First-principles data

Task: estimate the vdW-DF2 result for adsorbed SOCl₂ on bare Ir(111) (coverage 0.98 per nm², reacted: split into SO (on Ir) and 2 × Cl (on Ir), 2 S-Cl bonds opened).
Answer: d_min(S_ads-Ir_surf) 2.36 angstrom